Computed values

Compound  Symmetry  System  Functional  Remark  Result  measured
β-Si3N4(0001) covered with NH2 (6.0 nm⁻²) and NH (6.0 nm⁻²)  -  band of the N-H stretch of weakly hydrogen-bonded NH bonded to two Si (one mode per cell) at the reacting site after the step N-H* + SiHCl3 → N-SiHCl2* + HCl, 1.5 nm² supercell  r2SCAN+rVV10  the product may have lower forms  d_avg of the bonds involved in the stretching mode 1.016 Å; interatomic force constant along the bond axis, from the Cartesian Hessian 39.9 eV/Å²; dHB(H···N) 2.47 Å  -
monoclinic HfO2  -  (V_O + Nb_Hf) complex, charge -3, spin 1, on the O site with 3 Hf at a mean 2.08 Å, about C1 symmetry, nucleus: Hf with 6 O at 2.11 to 2.46 Å and 1 Nb at 2.78 Å, 2.78 Å from the atom with the most spin  HSE06 hybrid DFT  hardly checked against measurements for such a metal; the ground state is unsure; the isotropic part lacks core polarization  ¹⁷⁷Hf principal hyperfine coupling constant (smallest in magnitude) 56.3 MHz; principal component of A(¹⁷⁷Hf) with the second-largest magnitude 62.4 MHz; ¹⁷⁷Hf HFC principal value Aii (greatest in magnitude) 71.4 MHz  -
Si  -  (N_i + S_Si) complex, charge 0, spin 1/2, about Cs symmetry, nucleus: Si with 4 Si at 2.36 to 2.37 Å, 5.91 Å from the atom with the most spin, mean of 2 alike  HSE06 hybrid DFT  the cell is far too small for this state; the isotropic part lacks core polarization  ²⁹Si a_iso -20.7 MHz; ²⁹Si anisotropic hyperfine parameter b (with A∥ = a + 2b) -0.60 MHz  -
MgSe2Zn  P-4m2  P_Zn, ordered alloy, chemical potentials referenced to the elemental phases  HSE06 hybrid DFT  not checked against measurements  charge-state -1 formation energy (EF at the VB maximum) 6.28 eV; charge-state -2 formation energy (EF at the VB maximum) 9.08 eV  -
gaseous SnMeCl2  -  name: dichloro(methyl)tin  G0W0@ωB97X-D3(BJ)//ωB97X-D3(BJ)  not checked against measurements  binding energy of occupied level 13 counted down from the HOMO, degenerate levels counted once 24.9 eV  -
TiSi2(001) (Strukturbericht C54, clean surface)  -  O atom (bonded to C, and to Si and Ti of the surface; one of 2 alike) of intact adsorbed Mo(CO)6, coverage = 0.64/nm2  r2SCAN ΔSCF on r2SCAN+rVV10 geometries  its lab check passed, but had no case like this; the thin slab distorts; the surface is metastable, as it has a lower form; at best metastable, as a reacted form is lower  EB(O 1s) (EF = 0, calibrated to one experimental line) 531.69 eV  -
initially bare 4H-SiC(11-20) slab + 3.7 I nm⁻²  -  surface unit cell of 1.07 nm²  HSE06//r2SCAN+rVV10  r2SCAN+rVV10 missed its lab check on level shifts  shift of the vacuum level from the unmodified surface, relative to the potential deep in the slab -0.17 eV  -
reaction Ir(MeCp)(chd)* → Ir(cyclo[C(CH2)CHCHCHCH])(chd)* + H* on Ir(211) precovered with 1.6 (MeCp) per nm²  -  1.82 nm² cell, chd: 1,3-cyclohexadiene  optB88-vdW//rev-vdW-DF2  the same calculation in rev-vdW-DF2 missed its lab check on clean surfaces' barriers; an adsorbate's ring lies on the surface, and has nearly left its metal  forward activation barrier from the adsorbed reactant 0.80 eV  -
HI adsorbed on Si-terminated PtSi(011) (axes b < a < c) precovered with 6.3 I per nm²  -  1.58 nm² cell  rev-vdW-DF2  the surface itself rearranges  net QTAIM charge on the adsorbate -0.03 e; ΔΦ_ads 0.14 eV; highest harmonic vibrational frequency of the adsorbate 2035 1/cm  -
amorphous In-Ga-Zn-O (In:Ga:Zn = 1:1:2)  -  Ga atom (bonded to 4 O; 3.76 Å from the defect) at interstitial H (charge -1; as a hydroxyl; nearest metals Zn at 2.4 Å, Zn at 2.5 Å, Zn at 2.5 Å, Ga at 2.5 Å and Zn at 2.9 Å)  r2SCAN meta-GGA  such values missed their lab check; a learned potential made the glass; it may ionize in a larger cell; metals trap two of the electrons, and in HSE06 such forms are almost never as stable as charge +1  C_Q(⁷¹Ga) -10.2 MHz; ηQ 0.87  -
Si3Ti5  P63/mcm  isostructural with Mn5Si3  RPBE  -  lattice parameter a 7.516 Å; lattice constant c 5.170 Å  a = 7.47 Å (hP16)
h-BN  -  (N_B + N_B) complex, at the measured lattice, charge -1, spin 1/2, about C1 symmetry, nucleus: B with 3 N at 1.45 to 1.48 Å, 2.49 Å from the atom with the most spin  r2SCAN on HSE06 geometries  a lower, rearranged state exists; in a test radical the isotropic part was over 25% off the all-electron value  a_iso(¹¹B) 13.3 MHz; ¹¹B anisotropic hyperfine constant b (A∥ = a + 2b) 2.70 MHz  -